When La<sub>6</sub>ZnGe<sub>2</sub>S<sub>14</sub> (P3, trigonal) is calculated with r2SCAN meta-GGA, the band centre from the valence band top (filled shells, Ge 4s) is -9.94 eV, the electrons per atom (filled shells, Ge 4p) is 2.2, the electrons per atom (filled shells, S 3p) is 4.7 and the band centre from the valence band top (filled shells, S 3p) is -1.96 eV.

When CsLiTiBr6 (P312) is calculated with r2SCAN+rVV10, the energy of formation is -1.57 eV per atom.

We ran r2SCAN+U on MnSi(BO3)2 (R-3) and found that its shear modulus is 95.1 GPa, its Young's modulus is 242 GPa, its Poisson ratio is 0.28, its density is 3.84 g/cm³, its hydrostatic bulk modulus is 169 GPa and its universal anisotropy index is 1.7.

When RbMnInCl<sub>4</sub> (P2<sub>1</sub>/m, monoclinic) is calculated with r2SCAN+U+rVV10, the mean electron mass is 1.30 electron masses.